## orthorhombic Pd₂In in Pnma, (210) surface
DFT-r2SCAN results
surface energy: 1.20 J/m²

## mitrofanovite Pt3Te4 in R-3m, (0001) surface
r2SCAN+rVV10 results
surface energy: 0.32 J/m²

## rhombohedral Fe₆Co in R3̄m, (112̄6) surface
DFT-r2SCAN results
surface energy: 2.70 J/m²

## tetragonal NaZn₂GaTe₄ in I4̄2m, (102) surface
r2SCAN+rVV10 results
surface energy: 0.35 J/m²

## orthorhombic CClF₃ in Cmc2₁, (010) surface
r2SCAN+rVV10 results
surface energy: 0.09 J/m²

## TmScIn in P63/mmc, (0001) surface
DFT-r2SCAN results
surface energy: 1.26 J/m²

## trigonal K₂TeO₃ in P3̄, (112̄2) surface
DFT-r2SCAN results
surface energy: 0.30 J/m²

## Y4CN in Imma, (110) surface
DFT-r2SCAN results
surface energy: 0.97 J/m²

## trigonal Sc₃IrZn₂ in P3̄m1, (123̄2) surface
DFT-r2SCAN results
surface energy: 1.67 J/m²

## orthorhombic LiMgVO₄ in Cmcm, (111) surface
DFT (LDA) results
surface energy: 0.99 J/m²

## orthorhombic K₂CrO₄ in Pnma, (013) surface, non-spin-polarized
DFT-r2SCAN results
surface energy: 0.32 J/m²

## Be2GeSiAs4 in I-4, (102) surface
DFT-r2SCAN results
surface energy: 1.01 J/m²

## orthorhombic Ca₂BiF in Cmcm, (132) surface
DFT-r2SCAN results
surface energy: 0.56 J/m²

## Ba2ZnTeO6 in C2/m, (11-1) surface
DFT-r2SCAN results
surface energy: 0.82 J/m²

## orthorhombic Ag₂SbSe₃ in Pnma, (112) surface
r2SCAN+rVV10 results
surface energy: 0.53 J/m²

## orthorhombic SrCaGa₄O₈ in Imm2, (011) surface
DFT-r2SCAN results
surface energy: 1.25 J/m²

## monoclinic Sr₃RuO₆ in P2₁/c, (001) surface
DFT-r2SCAN results
surface energy: 0.83 J/m²

## monoclinic HfSe₃ in P2₁/m, (001) surface
r2SCAN+rVV10 results
surface energy: 0.17 J/m²

## La4Zn3Bi8 in I-42m, (103) surface
DFT-r2SCAN results
surface energy: 0.57 J/m²

## monoclinic Sn₃Se₃S in P2₁/m, (102) surface
r2SCAN+rVV10 results
surface energy: 0.32 J/m²

## orthorhombic Hg₂CdTe₂Se in Cmc2₁, (100) surface
DFT-r2SCAN results
surface energy: 0.12 J/m²

## Ca3Al3NbSi2O14 in P321, (11-21) surface
DFT-r2SCAN results
surface energy: 1.22 J/m²

## tetragonal Ca₂HgZnS₄ in I4̄, (101) surface
DFT-r2SCAN results
remark: perhaps lowered by a distortion
surface energy: 0.49 J/m²

## Ta3Mo in Immm, (112) surface
DFT-r2SCAN results
surface energy: 2.72 J/m²

## CuHg2BS4 in I-4, (102) surface
r2SCAN+rVV10 results
surface energy: 0.46 J/m²

## rhombohedral Fe₄CoAl₂ in R3̄m, (101̄7) surface
DFT-r2SCAN results
surface energy: 2.21 J/m²

## cubic MnRh₃ in Pm3̄m, (100) surface
DFT-r2SCAN results
surface energy: 2.42 J/m²

## orthorhombic YZr₃N₄ in Cmmm, (010) surface
DFT-r2SCAN results
surface energy: 1.47 J/m²

## orthorhombic Sr₃Zr₂O₇ in Cmcm, (111) surface
DFT-r2SCAN results
surface energy: 1.15 J/m²

## monoclinic Ba₃Al₃N₅ in C2/c, (101̄) surface
DFT-r2SCAN results
remark: may be polar
surface energy: 0.93 J/m²

## trigonal TiNbAlC in P3̄m1, (011̄1) surface
DFT-r2SCAN results
surface energy: 2.35 J/m²

## hexagonal Co₄Ni₃ in P6₃/m, (0001) surface
r2SCAN+rVV10 results
surface energy: 2.60 J/m²